Calculated properties

transition-state theory on rev-vdW-DF2//r2SCAN+rVV10 run on amine-functionalized monoclinic HfO2(001) bearing 3.8 bridging NH2 and 3.8 bridging OH groups per square nanometer, reaction Mo(CO)6 → Mo(CO)5* + CO, 1.06 nm² cell, gas at 10 Pa (remark: this method missed its lab check on sticking probabilities; the slab has a lower form) finished: Arrhenius parameter E_a for the rate constant from the adsorbed state at 250 °C = 1.34 eV, log k (base 10, k in s⁻¹) for the surface reaction from the adsorbed state at 250 °C = 0.1, log10 of the rate constant of the reverse reaction in s⁻¹ at 250 °C = 8.5, log10 of the reactive sticking probability at 250 °C = -13.8